When a nearest-neighbor H(i)–H(i) pair in HfO2 (Pca2_1, orthorhombic) (charge 0, C1 symmetry) is calculated with HSE06 at r2SCAN's lattice, the H–H bond length at the defect is 0.744 Å.